{"compound": "rhombohedral ordered Hg0.875Zn0.125Se0.375Te0.625", "space_group": "R3m, No. 160", "system": "+2.25% (0001) biaxial strain", "method": "PET-OMAD-S (machine-learned potential)", "elastic strain energy [meV atom⁻¹]": 7.262, "average in-plane stress (tensile positive) [GPa]": 1.616}
{"compound": "cubic F3 K1 Sn1", "space_group": "Pm-3m, No. 221", "method": "GGA-PBEsol", "enthalpy of formation [eV/atom]": -2.38}
{"compound": "trigonal ordered MoS0.5Se1.5", "space_group": "P3m1, No. 156", "method": "LDA", "direction-averaged hole mass mh (harmonic mean) [m_0]": 0.935}
{"compound": "orthorhombic As2 Ge1 S2 Te2", "space_group": "Imm2, No. 44", "system": "under 4 GPa pressure", "method": "GGA-PBEsol", "volume per atom [Å³/atom]": 22.1}
{"compound": "orthorhombic Au3 K2", "space_group": "Immm, No. 71", "system": "+1.2% (001) biaxial strain", "method": "r²SCAN", "density of states N(E) averaged over approximately EF ± 0.2 eV [states/eV per atom]": 0.197, "elastic strain energy [meV atom⁻¹]": 3.037, "average in-plane stress (tensile positive) [GPa]": 1.419}
{"compound": "tetragonal ordered TiPtSi0.5Ge0.5", "space_group": "P-4m2, No. 115", "system": "under uniaxial strain of -3.6% in the [100] direction, other dimensions fixed", "method": "GGA-PBEsol", "elastic strain energy [meV atom⁻¹]": 19.90, "applied uniaxial stress (σ > 0 for tension) [GPa]": -10.65}
{"compound": "orthorhombic Bi1 N3 Sc2", "space_group": "Immm, No. 71", "method": "GGA-PBE", "density ρ [g cm⁻³]": 7.032, "mean nearest-neighbour distance [angstrom]": 2.257, "cell parameter a [angstrom]": 3.306, "b-axis length [angstrom]": 4.805, "lattice parameter c [angstrom]": 10.13, "average Bi-site bond length (6 nearest neighbors) [angstrom]": 2.488}
{"compound": "In3GaSe2S2", "space_group": "P3m1", "system": "-1% biaxial strain in the (0001) plane", "method": "r2SCAN+rVV10", "remark": "without LO-TO splitting", "highest optical phonon frequency at Γ [1/cm]": 299}
{"compound": "monoclinic ordered Sc0.25In0.5Ga0.25N", "space_group": "Cm, No. 8", "system": "-1% (001) biaxial strain", "method": "HSE06", "calculated minimum vertical band gap [eV]": 2.107}
{"compound": "trigonal ordered Ga0.5Al0.5P", "space_group": "P3m1, No. 156", "system": "P3m1 ordering, 12% unlike pairs", "method": "PET-OMat-S (machine-learned potential)", "relative energy vs. the P3m1 ordering with 38% heteroatomic pairs [meV atom⁻¹]": -0.492}
{"compound": "monoclinic ordered GeS0.5Se0.5", "space_group": "P21/m, No. 11", "system": "[100] axis strained uniaxially by -2.4%", "method": "GLLB-SC", "direction-averaged hole mass mh (harmonic mean) [m_0]": 0.567}
{"compound": "orthorhombic ordered YSc0.5Al0.5N2", "space_group": "Pmm2, No. 25", "method": "LDA", "volume per atom [Å³/atom]": 13.8}
{"compound": "trigonal Se", "space_group": "P3121", "system": "+1% uniaxial strain along [11-20]", "lab value": "unstrained Se (trigonal, P3121): hole mass = 1.4 m_e (density-of-states)", "method": "GLLB-SC", "remark": "doubtful", "direction-averaged hole mass mh (harmonic mean) [m_0]": 0.408}
{"compound": "ScInN2", "space_group": "R-3m", "system": "+1.5% uniaxial strain along [0001]", "method": "GW (G0W0@PBE)", "calculated minimum vertical band gap [eV]": 2.886}
{"compound": "orthorhombic ordered Sc0.625In0.375N", "space_group": "Pmm2, No. 25", "method": "GGA-PBE", "electron effective mass m* [m_0]": 0.34}
{"compound": "trigonal Pt1 S2 Se2 V1", "space_group": "P-3m1, No. 164", "system": "-1.6% (0001) biaxial strain", "method": "PBE+D3(BJ)", "out-of-plane strain ε⊥ for the (0001) orientation [%]": 2.468}
{"compound": "monoclinic ordered In0.5Ga0.5AlO3", "space_group": "Cm, No. 8", "system": "-3% (100) biaxial strain", "method": "SevenNet-l3i5 (machine-learned potential)", "volume per atom [Å³/atom]": 10.9}
{"compound": "tetragonal Fe2 Pd1 Pt1", "space_group": "I4/mmm, No. 139", "method": "GGA-PBE", "enthalpy of formation [eV/atom]": -0.19}
{"compound": "Al2PAs", "space_group": "Cm", "method": "GGA-PBEsol", "remark": "doubtful", "electron effective mass m* [m_0]": 0.31}
{"compound": "orthorhombic Hf1 Si2 Ta1", "space_group": "Pmmm, No. 47", "method": "r²SCAN", "volume per atom [Å³/atom]": 16.4}
{"compound": "orthorhombic Mg1 O4 S1", "space_group": "Cmcm, No. 63", "method": "HSE06@PBE", "calculated minimum vertical band gap [eV]": 7.526}
{"compound": "MnCoF4", "space_group": "Cmmm", "method": "GGA-PBE", "net spin moment [Bohr magnetons per atom]": 0.33}
{"compound": "tetragonal Ge2 Si1", "space_group": "I-4m2, No. 119", "system": "+1% (110) biaxial strain", "method": "rev-vdW-DF2", "remark": "without LO-TO splitting", "highest optical phonon frequency at Γ [1/cm]": 385}
{"compound": "ordered GaTeCl0.5I0.5", "system": "two-dimensional (2D) nanosheet, +1.5% in-plane biaxial strain", "method": "GGA-PBEsol", "mean nearest-neighbour distance [angstrom]": 2.466, "height difference Δz between the highest and lowest atoms [angstrom]": 5.521, "minimum first-shell coordination distance d_min of Ga [angstrom]": 2.207, "distance from gallium to the furthest atom in its first coordination sphere [angstrom]": 2.672}